Simulation summary

## CrSi2 (Fm-3m)
MACE-MPA-0 (machine-learned potential) results
relative total energy (P6422 phase taken as zero): 468.1 meV atom⁻¹

## α-quartz SiO₂ (P3₂21)
non-SCC DFTB (tight binding) results
relative total energy (P6422 phase taken as zero): -3.51 meV atom⁻¹

## C40 TaSi₂ (P6₂22)
DFT (LDA) results
remark: doubtful: it includes the strain energy of another functional's geometry
relative total energy (P6422 phase taken as zero): 0.01 meV atom⁻¹

## CO2 (P3221)
DFT (PBE) results
remark: doubtful: it includes the strain energy of another functional's geometry
relative total energy (P6422 phase taken as zero): -141.5 meV atom⁻¹

## TiO₂ (P3₂21)
DFT (r2SCAN) results
remark: doubtful: it includes the strain energy of another functional's geometry
relative total energy (P6422 phase taken as zero): -0.01 meV atom⁻¹

## rutile SnO₂ (P4₂/mnm)
PBEsol+D3 results
relative total energy (P6422 phase taken as zero): -582.9 meV atom⁻¹